First-principles data

Crystal, Space group, System, Method, Remark, Result
CdHg3S4, R3m, under uniaxial strain of +1.6% in the [1-100] direction, PBEsol, -, elastic strain energy 0.892 meV/atom; uniaxial stress (tension positive) 0.759 GPa
Li2Si3O7, Pbcm, -0.8% uniaxial strain along [100], PET-OMat-S (machine-learned potential), -, elastic strain energy 0.215 meV/atom; uniaxial stress (tension positive) -0.688 GPa
Cu2GeSe3, Cmc21, -1.5% biaxial strain in the (010) plane, PBEsol, -, elastic strain energy 3.843 meV/atom; half-trace of the in-plane stress tensor (compression negative) -1.888 GPa
CGe2Si7, Imm2, shear strain of +3% between the [010] and [100] directions, r2SCAN, -, elastic strain energy 2.981 meV/atom; shear stress 1.725 GPa
SrBiO3, P21/c, +1.5% shear strain between [100] and [010], PET-OMat-S (machine-learned potential), -, elastic strain energy 0.659 meV/atom; shear stress 0.885 GPa
Al5Co4Mo, P4/mmm, "biaxial ε∥ = -2.4%, (001) plane", HSE03, doubtful, elastic strain energy 9.574 meV/atom
Mg2PbSn2Te5, I4mm, under uniaxial strain of +3% in the [110] direction, MACE-MPA-0 (machine-learned potential), -, elastic strain energy 6.349 meV/atom; uniaxial stress (tension positive) 2.078 GPa
Ge3Mo5, I4/mcm, shear strain of +0.75% between the [100] and [001] directions, PET-OMat-S (machine-learned potential), -, elastic strain energy 0.197 meV/atom; shear stress 0.559 GPa
Ir3Si, I4/mcm, "biaxial ε∥ = -2%, (110) plane", PBEsol, -, elastic strain energy 20.88 meV/atom; half-trace of the in-plane stress tensor (compression negative) -12.19 GPa
fcc iridium, Fm-3m, shear strain of +3% between the [110] and [001] directions, PET-OMat-S (machine-learned potential), -, elastic strain energy 10.24 meV/atom; shear stress 7.572 GPa
β-InSe, P63/mmc, +2% uniaxial strain along [0001], optPBE-vdW, -, elastic strain energy 0.739 meV/atom; uniaxial stress (tension positive) 0.417 GPa
barium metaniobate, Pmma, "biaxial ε∥ = -0.8%, (010) plane", r2SCAN, -, elastic strain energy 2.135 meV/atom; half-trace of the in-plane stress tensor (compression negative) -2.647 GPa
Ag2La4MgZn, R-3m, under uniaxial strain of +1% in the [0001] direction, PET-OMat-S (machine-learned potential), -, elastic strain energy 0.556 meV/atom; uniaxial stress (tension positive) 0.611 GPa
Ag2InS2Se, Cc, +3% biaxial (001) strain at constant perpendicular cell length, MACE-MPA-0 (machine-learned potential), -, elastic strain energy 14.45 meV/atom; half-trace of the in-plane stress tensor (compression negative) 2.791 GPa
Cu2GeSSe2, Cmc2_1, shear strain of +1.12% between the [100] and [010] directions, r2SCAN, -, elastic strain energy 0.251 meV/atom; shear stress 0.353 GPa
lanthanum yttrium oxide, R-3, +1.5% biaxial (11-20) strain at constant perpendicular cell length, r2SCAN, -, elastic strain energy 5.923 meV/atom; half-trace of the in-plane stress tensor (compression negative) 3.835 GPa
Hg2Mg5S4Se3, R3m, +4.5% biaxial strain in the (11-20) plane, PBEsol, -, elastic strain energy 24.02 meV/atom; half-trace of the in-plane stress tensor (compression negative) 3.529 GPa
CdHg2Te4Zn, I-4, "biaxial ε∥ = +0.8%, (001) plane", SevenNet-l3i5 (machine-learned potential), -, elastic strain energy 0.480 meV/atom; half-trace of the in-plane stress tensor (compression negative) 0.276 GPa
Br2ISn, C2/m, "biaxial ε∥ = -1%, (001) plane", r2SCAN+D3(BJ), -, elastic strain energy 0.600 meV/atom; half-trace of the in-plane stress tensor (compression negative) -0.195 GPa
Al3PtTi2, Cmmm, shear strain of +1.5% between the [100] and [010] directions, EAM (force field), doubtful: it relaxed to a cell whose proportions differ from the given one's by over 8%, elastic strain energy 0.418 meV/atom; shear stress 0.532 GPa
Pb6S5Se, C2/m, under uniaxial strain of +1.6% in the [100] direction, SevenNet-l3i5 (machine-learned potential), -, elastic strain energy 1.094 meV/atom; uniaxial stress (tension positive) 0.796 GPa
As6Ga4In3Sb, Cm, "biaxial ε∥ = +2%, (001) plane", PBEsol, -, elastic strain energy 7.502 meV/atom; half-trace of the in-plane stress tensor (compression negative) 2.379 GPa
O5Ti4, I4/m, "biaxial ε∥ = -1%, (001) plane", SevenNet-0 (machine-learned potential), -, elastic strain energy 1.914 meV/atom; half-trace of the in-plane stress tensor (compression negative) -2.911 GPa
Pb4SSe2Te, C2/m, "biaxial ε∥ = -1.5%, (001) plane", GFN1-xTB (tight binding), -, elastic strain energy 5.402 meV/atom; half-trace of the in-plane stress tensor (compression negative) -2.203 GPa